{"compound": "Ag5Sn", "space_group": "C2/m", "system": "(100) surface, 9.5 Å film", "method": "DFT-HSE06", "remark": "doubtful: it includes the strain energy of another functional's geometry", "surface energy [J/m^2]": 0.7}
{"compound": "ScTi2Sb", "space_group": "Cmcm", "system": "(110) surface, 7.8 Å film", "method": "PET-MAD-S 1.6 (machine-learned potential)", "surface energy [J/m^2]": 1.9}